First-principles data

Crystal	Space group	System	Method	Remark	Result
HfTiSSe₃	Pm	+3% shear deformation between [010] and [100]	r2SCAN+D3(BJ)	-	mean nearest-neighbour (NN) spacing 2.518 Å; min. Se–1NN distance 2.562 Å; longest Se–neighbour distance in the first coordination sphere 2.651 Å
Ru6CoAu	Pm-3	on the lattice of Ru6CoCu	r2SCAN	-	mean nearest-neighbour (NN) spacing 2.399 Å; avg. NN distance at the Au site (12 neighbors) 2.666 Å
GeSi₃C₃Sn	P3m1	uniaxial strain ∥ [0001]: -3%, transverse dimensions constant	r2SCAN	-	mean nearest-neighbour (NN) spacing 1.969 Å; min. Sn–1NN distance 2.098 Å; longest Sn–neighbour distance in the first coordination sphere 2.170 Å
Ni₂AgS₄	P2/m	constrained to the Pt₂AgS₄ lattice	r2SCAN	-	mean nearest-neighbour (NN) spacing 2.328 Å; average first-shell bond length around the Ni site 2.327 Å
SrCF	C2/m	(001) biaxial strain, ε∥ = -4.5%, ε⊥ = 0	HSE06	-	mean nearest-neighbour (NN) spacing 2.045 Å; min. C–1NN distance 1.243 Å; longest C–neighbour distance in the first coordination sphere 1.243 Å
MoCo₃Si₅	P3m1	constrained to the MoPt₃Si₅ lattice	r2SCAN	doubtful: a control may not isolate what it is meant to, or may not be quite as described	mean nearest-neighbour (NN) spacing 2.345 Å; avg. NN distance at the Co site (8 neighbors) 2.509 Å
B-tantalum(V) oxide	C2/c	uniaxial strain ∥ [100]: -4.5%, transverse dimensions constant	HSE06	-	mean nearest-neighbour (NN) spacing 1.876 Å; min. Ta–1NN distance 1.826 Å; longest Ta–neighbour distance in the first coordination sphere 2.175 Å
L12 TaCo3	Pm-3m	+1.5% shear strain between [001] and [110]	r2SCAN	-	mean nearest-neighbour (NN) spacing 2.534 Å; min. Ta–1NN distance 2.534 Å; longest Ta–neighbour distance in the first coordination sphere 2.561 Å
In3Al3P2Sb3As	P1	on the lattice of In3Ga3P2Sb3As	r2SCAN	-	mean nearest-neighbour (NN) spacing 2.540 Å; avg. NN distance at the Al site (4 neighbors) 2.553 Å
UCuSn	P63/mmc	+3% biaxial strain in the (0001) plane, other dimensions held	PBEsol	-	mean nearest-neighbour (NN) spacing 2.818 Å; min. Cu–1NN distance 2.818 Å; longest Cu–neighbour distance in the first coordination sphere 3.207 Å
MgAl₂Te₄	Ama2	constrained to the MgGa₂Te₄ lattice	r2SCAN	-	mean nearest-neighbour (NN) spacing 2.631 Å; avg. NN distance at the Al site (4 neighbors) 2.656 Å
Ca4V3O10	I4/mmm	on the lattice of Sr4V3O10	r2SCAN	-	mean nearest-neighbour (NN) spacing 2.077 Å; average first-shell bond length around the Ca site 2.691 Å